Task: estimate the r2SCAN+U result for triclinic Mg2MnVO6 in P1, #1.
Answer: effective mass m_n* for electrons 2° away from the c axis 1.5 m₀, electron effective mass along an axis tilted 15 degrees from [110] 4.9 m₀ and conduction-band effective mass 23° off the ac-plane normal 14 m₀

Task: estimate the DFT-r2SCAN result for Sr3Sm2PuN6 in C2/m.
Answer: electron effective mass along an axis tilted 2 degrees from [101] 3.6 m₀, [10−1]-direction electron mass 6.7 m₀ and electron m* (∥ b) 8.5 m₀

Q: What does r2SCAN+rVV10 give for triclinic C16H11ClN2O4 in P-1, #2?
A: The effective mass of electrons at an angle of 2° to the crystallographic a axis is 19 m₀.

Q: What does r2SCAN+U give for tetragonal Mg30ZnMnO32 in P4/mmm, #123?
A: The m_e* in the ab plane is 0.37 m₀ and the electron effective mass m_e* along the c direction is 0.38 m₀.

Task: estimate the DFT-r2SCAN result for monoclinic CaAg2GaF8 in P2/m, #10.
Answer: electron m* (∥ b) 4.8 m₀

Task: estimate the r2SCAN+rVV10 result for trigonal BiPoBr in P3m1, #156.
Answer: m_e* in the ab plane 0.12 m₀ and electron effective mass m_e* along the c direction 0.33 m₀

Task: estimate the r2SCAN+rVV10 result for C12H8Cl2FeO4S8 in P-1.
Answer: effective mass of electrons at an angle of 2° to the crystallographic a axis 0.58 m₀ and electron effective mass m_e* (15° off the b-axis) 22 m₀

Task: estimate the r2SCAN+U result for monoclinic MgCrSi2O6 in C2/c, #15.
Answer: m_e* (4° from a*) 2.8 m₀, electron m* (∥ b) 5.1 m₀ and effective mass m_n* for electrons 4° away from the c axis 10 m₀